DFT results

## Si3N4, struck N lattice atom, β-Si3N4 structure, single trajectory of a PKA given 15.7 eV, initially on a threefold axis and coordinated by 3 Si, 182-atom supercell, T = 0 K, recoil direction [-0.17 -0.01 0.19 -1], 70° from the direction to a bonded neighbor, impact parameter 1.2 Å with the N atom 3.8 Å ahead
r2SCAN molecular dynamics results
residual N vacancy count: 1
residual Si vacancy count: 0.00
final count of defect atoms (interstitials + shifted atoms + antisites): 2
number of atoms that replaced another atom of the same element: 1
final PKA distance d_final from its starting site: 2.8 Å